| Compound | System | Theory | Remark | Result |
|---|---|---|---|---|
| aqueous etching of the Si–O linkage of the cluster Si(OH)3-OC2H5, a model of deposited SiO2, by HF | with 3 extra explicit water molecules and 1 M etchant, via an associative route | r2SCAN-D4/SMD//B3LYP-D4 | this method missed its lab check | Gibbs free energy of the reactant complex relative to the separated reactants at 25 °C 8.4 kJ/mol; ΔG‡(TS1) vs. separated reactants (Si–F formation, 25 °C) 58.4 kJ/mol; relative Gibbs energy of intermediate 1 (adduct, 25 °C, separated reactants = 0) 40.5 kJ/mol; G_rel of intermediate 2 (adduct, 25 °C, reference: reactants at infinite separation) 16.0 kJ/mol; Gibbs free energy of TS3 (Si-O bond cleavage) relative to the separated reactants at 25 °C 21.0 kJ/mol; Gibbs free energy of the product complex relative to the separated reactants at 25 °C -10.0 kJ/mol |
| the aqueous cleavage of the Si-Si bond of Si(SiH3)F2-SiH3 (a cluster model of silicon) by water | 1 further explicit water, in pure water, direct path with no adduct | DLPNO-CCSD(T)/CBS//B3LYP-D4 plus ωB97M-V/SMD solvation | this method missed its lab check | Gibbs free energy of the reactant complex relative to the separated reactants at 25 °C 22.9 kJ/mol; TS Gibbs energy relative to the separated reactants at 25 °C (Si-O formation, Si-Si rupture, H transfer) 121.4 kJ/mol; Gibbs free energy of the product complex relative to the separated reactants at 25 °C -99.7 kJ/mol |
| Si-O bond-breaking step in wet etching of low-k SiCOH (modeled by the Si(CH3)(OH)2-OSiH3 cluster) by aqueous HF2⁻ | no extra explicit H2O, [etchant] = 1 M, associative mechanism | PBE0-D3(BJ)/SMD//B3LYP-D4 | this method missed its lab check; with so few waters the separated reactants lie too high, so the etchant seems too reactive | Gibbs free energy of the reactant complex relative to the separated reactants at 25 °C -6.6 kJ/mol; ΔG‡(TS1) vs. separated reactants (Si–F formation, 25 °C) 45.8 kJ/mol; ΔG(separated reactants → intermediate adduct) at 25 °C 34.7 kJ/mol; Gibbs free energy of TS2 (Si–O bond cleavage) relative to the separated reactants at 25 °C 42.5 kJ/mol; Gibbs free energy of the product complex relative to the separated reactants at 25 °C -1.4 kJ/mol |
| Ga2O3 etching in water (cluster Ga(OH)2(H2O)-OGa(OH)2(H2O), Ga-O bond broken by 2 HF) | route starting with metal binding of the new group, in 1 M pre-associated etchant with 3 extra explicit solvent waters | ωB97M-V/C-PCM//B3LYP-D4 | this method missed its lab check; includes the metal's uptake of water; the metal may hold too few waters; forms with a further bridge, which can be much lower, were left out | Gibbs free energy of the reactant complex relative to the separated reactants at 25 °C -36.2 kJ/mol; ΔG‡(TS1) vs. separated reactants (Ga–F formation, 25 °C) -16.3 kJ/mol; free-energy difference at 25 °C (first intermediate, with the bond intact and a non-water entering group attached to the metal, minus separated reactants) -68.6 kJ/mol; ΔG(separated reactants → transition state 2) for forming the Ga–F bond at 25 °C -40.0 kJ/mol; Gibbs free energy of TS3 (Ga-O bond cleavage) relative to the separated reactants at 25 °C -44.7 kJ/mol |
| cleavage of the Al–N bond by aqueous HF2⁻ in the Al(OH)F(H2O)-NHAl(OH)2(H2O) cluster model of AlN | 3 additional explicit water molecules, 1 M etchant, pathway in which the metal first binds the incoming group | ωB97M-V/SMD//B3LYP-D4 | this method missed its lab check; includes the metal's uptake of water; the metal may hold too few waters; forms with a further bridge, which can be much lower, were left out | Gibbs free energy of the reactant complex relative to the separated reactants at 25 °C -20.9 kJ/mol; Gibbs energy of activation for TS1 measured from the separated reactants (Al-F formation and H transfer, 25 °C) 14.9 kJ/mol; free-energy difference at 25 °C (first intermediate, with the bond intact and a non-water entering group attached to the metal, minus separated reactants) -50.4 kJ/mol; ΔG(separated reactants → transition state 2) for forming the Al–F bond at 25 °C -16.4 kJ/mol; free energy of intermediate 2, with the bond unbroken and a new non-aqua ligand on the metal centre, relative to the isolated reactants at 25 °C -73.6 kJ/mol; Gibbs free energy of the product complex relative to the separated reactants at 25 °C -104.3 kJ/mol |
| the aqueous cleavage of the Ti-O bond of Ti(OH)3-OTi(OH)3 (a cluster model of TiO2) by acid hydrolysis with H3O⁺ | 4 further explicit waters, etchant at 1 mol/L, hydrolysis | ωB97M-V/SMD//B3LYP-D4 | this method missed its lab check; includes the metal's uptake of water; the metal may hold too few waters; forms with a further bridge, which can be much lower, were left out | Gibbs free energy of the reactant complex relative to the separated reactants at 25 °C -33.5 kJ/mol; Gibbs free energy of activation for Ti–O bond cleavage at 25 °C relative to the separated reactants 17.6 kJ/mol; Gibbs free energy of the product complex relative to the separated reactants at 25 °C -3.0 kJ/mol |
| the aqueous cleavage of the Si-H bond of Si-H on the dimer of a nine-atom cage cut from Si(100) and capped with H (a cluster model of silicon) by HF2⁻ with NH4⁺ | 3 further explicit waters, etchant at 1 mol/L, its parts already together, associative path | r2SCAN-D4/SMD//B3LYP-D4 | this method missed its lab check | Gibbs free energy of the reactant complex relative to the separated reactants at 25 °C 27.8 kJ/mol; ΔG(separated reactants → intermediate adduct) at 25 °C 64.3 kJ/mol; Gibbs energy change from the separated reactants to transition state 2 (Si–H bond scission accompanied by hydrogen transfer) at 25 °C 104.9 kJ/mol; Gibbs free energy of the product complex relative to the separated reactants at 25 °C -4.7 kJ/mol |
| hydrolysis of the Sn–O bond in the SnO cluster model Sn(OH)-OSnOH by H2O in aqueous solution | hydrolysis in pure water, 3 additional explicit water molecules | ωB97M-V/C-PCM//B3LYP-D4 | this method missed its lab check; includes the metal's uptake of water; the metal may hold too few waters; forms with a further bridge, which can be much lower, were left out | Gibbs free energy of the reactant complex relative to the separated reactants at 25 °C -91.1 kJ/mol; Gibbs free energy of the product complex relative to the separated reactants at 25 °C -76.2 kJ/mol |
| aqueous Si-Cl bond hydrolysis in the halogen-etched Si model cluster Si(SiH3)3-Cl | associative mechanism, in pure water, 2 extra water molecules treated explicitly | PBE0-D3(BJ)/SMD//B3LYP-D4 | this method missed its lab check | Gibbs free energy of the reactant complex relative to the separated reactants at 25 °C 27.2 kJ/mol; ΔG(separated reactants → intermediate adduct) at 25 °C 21.1 kJ/mol; free energy of the second transition state (Si–Cl bond breaking and hydrogen transfer) with respect to the isolated reactants at 25 °C 31.5 kJ/mol; Gibbs free energy of the product complex relative to the separated reactants at 25 °C 18.1 kJ/mol |
| the aqueous oxidation of the Al-P bond of AlCl2(H2O)-PH2 (a cluster model of AlP) by H2O2 | 3 further explicit waters, etchant at 1 mol/L, multistep oxidation | ωB97M-V/SMD//B3LYP-D4 | this method missed its lab check; includes the metal's uptake of water; the metal may hold too few waters | Gibbs free energy of the reactant complex relative to the separated reactants at 25 °C -4.1 kJ/mol; Gibbs energy of the first transition state relative to the separated reactants, 3 H transfers, 25 °C 32.0 kJ/mol; Gibbs energy of the first intermediate relative to the separated reactants, with the bond whole and no new group other than water on the metal, 25 °C -63.0 kJ/mol; ΔG(separated reactants → transition state 2) for forming the Al–O bond at 25 °C -35.5 kJ/mol; free energy of intermediate 2, with the bond unbroken and a new non-aqua ligand on the metal centre, relative to the isolated reactants at 25 °C -51.1 kJ/mol; G(TS3, 2 H transfers) − ΣG(isolated reactants) at 25 °C -25.0 kJ/mol |
| aqueous-phase Si–H bond breaking induced by F⁻ in the SiH(SiH3)F–H cluster representing Si | with 3 extra explicit water molecules and 1 M etchant, via an associative route | ωB97M-V/C-PCM//B3LYP-D4 | this method missed its lab check | Gibbs free energy of the reactant complex relative to the separated reactants at 25 °C 30.8 kJ/mol; ΔG(separated reactants → intermediate adduct) at 25 °C -5.2 kJ/mol; Gibbs energy change from the separated reactants to transition state 2 (Si–H bond scission accompanied by hydrogen transfer) at 25 °C 87.9 kJ/mol; Gibbs free energy of the product complex relative to the separated reactants at 25 °C -88.0 kJ/mol |
| H2PO4⁻-mediated Si–N bond breaking in the Si(NHSiH3)(OH)2-NHSiH3 cluster model of silicon nitride in water | with 3 extra explicit water molecules and 1 M etchant, via an associative route | ωB97M-V/C-PCM//B3LYP-D4 | this method missed its lab check | Gibbs free energy of the reactant complex relative to the separated reactants at 25 °C 5.3 kJ/mol; ΔG‡(TS1) vs. separated reactants (Si–O formation, 25 °C) 57.7 kJ/mol; ΔG(separated reactants → intermediate adduct) at 25 °C -0.9 kJ/mol; Gibbs free energy of TS2 (Si–N bond cleavage) relative to the separated reactants at 25 °C -0.3 kJ/mol; Gibbs free energy of the product complex relative to the separated reactants at 25 °C -30.5 kJ/mol |